DFT results

double perovskite calcium orthotellurate by r²SCAN+rVV10 => cell volume per atom 13 A^3/atom